W (space group Im-3m, no. 229), step along the [0-11] direction, of the type produced by an offcut toward (100), on the (211)-oriented surface, W atom coordinated by 8 atoms within 3.28 Å, non-reconstructed (311) vicinal with single-height steps separating terraces of width 7.3 Å by DFT-PBEsol → outward displacement from the bulk site (normal to the vicinal surface) -0.16 Å, mean change in its bond lengths from the bulk -2.9 %, centre of its occupied d states (relative to the Fermi level) -2.27 eV
Pt2Si (001) surface (space group I4/mmm, no. 139), topmost Si atom on the Si-terminated side of a relaxed 17.9 Å thick (1×1) slab, other side Pt-terminated, cleaved between planes 1.49 Å apart by DFT (r2SCAN) → outward displacement from the bulk site -0.06 Å, lateral displacement from the bulk site 0.00 Å, Bader charge 1.07 e, shortest Si-Pt distance 2.416 Å
ZrO2 (010) surface (space group P21/c, no. 14), monoclinic baddeleyite (a < b < c, β = 99°), 15.7 Å thick slab, 1×1 surface cell relaxed, cut across a 0.08 Å interplanar gap, symmetric O termination, Zr atom lying 1.05 Å beneath the outermost atom by DFT (r2SCAN) (remark: may depend on the slab's thickness; the slab may have begun to change phase, so it may depend on the thickness) → outward displacement from the bulk site (the lower of its 2 distinct values) -0.39 Å, outward displacement from the bulk site (the higher of its 2 distinct values) 0.05 Å, lateral displacement from the bulk site (the lower of its 2 distinct values) 0.17 Å, lateral displacement from the bulk site (the higher of its 2 distinct values) 0.35 Å, Bader charge (the lower of its 2 distinct values) 2.62 e, Bader charge (the higher of its 2 distinct values) 2.64 e